Calculated properties

crystal	symmetry	case	theory	remark	surface energy σ [J m⁻²]
Pt2GeBi	Pbcm	(010) facet, 7.3 Å thick layer	DFT (PBEsol)	-	0.8
Rb2CaCl2I2	I4/mmm	(100) surface, 13.3 Å film	HSE06 hybrid DFT	-	0.2
Ca3PbH2	Cmcm	(110) facet, 6.9 Å thick layer	BEEF-vdW	doubtful: it includes the strain energy of another functional's geometry	0.8
SrZn2AlSi	I4mm	(100) facet, 10.6 Å thick layer	HSE12s	doubtful: it includes the strain energy of another functional's geometry	0.9
Co3Al4	R-3m	(10-11) facet, 6.8 Å thick layer	EAM (force field)	-	2.4
Zr2TiIr2In3	Amm2	(010) facet, 6.4 Å thick layer	r2SCAN meta-GGA	-	1.9
YRhAu2	I4/mmm	(100) surface, 8.0 Å film	DFT-LDA	-	1.9
V5Al3	I-4m2	(100) facet, 5.5 Å thick layer	DFT (PBEsol)	-	2.4
LiCeCu2P2	P-3m1	(11-20) facet, 7.9 Å thick layer	DFT-LDA	doubtful: it includes the strain energy of another functional's geometry	1.4
Ru2CoCuAl4	P4mm	(110) facet, 8.4 Å thick layer	r2SCAN meta-GGA	doubtful: it includes the strain energy of another functional's geometry	2.0
Ni2AuZn	Pmmn	(100) surface, 10.6 Å film	HSE06 hybrid DFT	doubtful: it includes the strain energy of another functional's geometry	1.4
ScAgZn2	Fm-3m	(110) facet, 18.0 Å thick layer	HSE12s	doubtful: it includes the strain energy of another functional's geometry	1.2
CaPtSiGe2	I4mm	(100) facet, 8.7 Å thick layer	DFT-LDA	doubtful: it includes the strain energy of another functional's geometry	1.0
Cd3Zn2Se2Te3	Imm2	(100) facet, 6.5 Å thick layer	r2SCAN meta-GGA	-	0.3
Y4BiTe3	I4/mmm	(100) facet, 6.1 Å thick layer	HSE12s	doubtful: it includes the strain energy of another functional's geometry	0.3
Ru4Pt	P63/mmc	(10-10) facet, 9.4 Å thick layer	DFT (PBEsol)	-	3.0
In5GaSb6	C2	(100) facet, 6.8 Å thick layer	TM	doubtful: it includes the strain energy of another functional's geometry	0.5
Au2Ag7	P-62m	(10-10) facet, 6.9 Å thick layer	r2SCAN meta-GGA	-	0.9
Rb2LiRhBr6	P-3m1	(10-10) facet, 12.6 Å thick layer	HSE12s+SOC	doubtful: it includes the strain energy of another functional's geometry	0.1
Al5As2Sb3	Cm	(010) facet, 6.3 Å thick layer	HSE06 hybrid DFT	-	0.7
PtSbTe	P213	(001) surface, 9.8 Å film	r²SCAN+SOC	doubtful: it includes the strain energy of another functional's geometry	0.4
Pd2Cu3Ga8	Cmmm	(010) facet, 18.4 Å thick layer	DFT (PBEsol)	-	1.2
Ag5Al	P-62m	(10-10) facet, 4.3 Å thick layer	HSE06 hybrid DFT	doubtful: it includes the strain energy of another functional's geometry	0.9
Rh3Sn	P63/mmc	(10-10) facet, 4.8 Å thick layer	MACE-MPA-0 (machine-learned potential)	-	1.4
Pt3Pd	P63/mmc	(0001) facet, 9.3 Å thick layer	r²SCAN+SOC	-	1.5
Ca4BiTe2I	I4/mmm	(100) surface, 15.8 Å film	r2SCAN meta-GGA	-	0.3
Co2Ni3Cu	P-3m1	(0001) facet, 18.2 Å thick layer	DFT (PBEsol)	-	2.1
Cd2HgZn2Se5	R3m	(11-20) facet, 6.3 Å thick layer	HISS	doubtful: it includes the strain energy of another functional's geometry	0.3
Sc5RuPd4	P4/mmm	(110) facet, 9.1 Å thick layer	HSE06 hybrid DFT	doubtful: it includes the strain energy of another functional's geometry	1.5
Y3Cu4Zn2	C2/m	(010) facet, 8.5 Å thick layer	r2SCAN meta-GGA	-	1.3
Pb2SeTe	Pmmn	(100) facet, 4.4 Å thick layer	HSE06 hybrid DFT	-	0.2
Nb2MoGa2	P4/mbm	(100) facet, 6.7 Å thick layer	r2SCAN meta-GGA	-	2.6